Calculated properties

At the HSE level, Cd on Ga's site next to Mn on Ga's site in wurtzite GaN (P63mc) (charge 0, spin 3/2, about Cs symmetry, nucleus: Ga with 4 N at 1.93 to 2.00 Å, 3.17 Å from the atom with the most spin) (remark: the isotropic part lacks core polarization) shows an isotropic ⁶⁹Ga hyperfine coupling a of 17.3 MHz and an axial ⁶⁹Ga hyperfine coupling b (A∥ = a + 2b) of 0.84 MHz.
According to PBEsol on HSE06 geometries, the Li_Ga-N_O complex in monoclinic gallium(III) oxide (charge +1, spin 1, on the Ga site with 4 O at a mean 1.84 Å and the O site with 3 Ga at a mean 1.91 Å, about C1 symmetry, nucleus: Ga with 4 O at 1.83 to 1.85 Å, 3.99 Å from the atom with the most spin) (remark: the isotropic part lacks core polarization) has an isotropic ⁶⁹Ga hyperfine coupling a of 8.90 MHz and an axial ⁶⁹Ga hyperfine coupling b (A∥ = a + 2b) of 0.91 MHz.